r²SCAN run on ZrScY2O [P4/mmm, #123] finished: plasma frequency = 2.50 eV, rms Fermi velocity = 2.23 ×10⁵ m/s, resistivity times mean free path = 19.8 ×10⁻¹⁶ Ω m², lowest plasma frequency = 2.47 eV, highest plasma frequency = 2.54 eV, resistivity times mean free path along best axis = 17.3 ×10⁻¹⁶ Ω m²
r2SCAN+rVV10 run on FeSb2Se4 [C2/m] finished: magnetic moment = 0.00 μB/atom
r²SCAN run on Cu2Co3La [P6/mmm, #191] finished: reflectance (450 nm) = 57 %, reflectance (550 nm) = 59 %, reflectance (633 nm) = 57 %, reflectance (650 nm) = 56 %
HSE06 run on RuPuPbO6 [P-31c, #163] finished: calculated band gap = 1.74 eV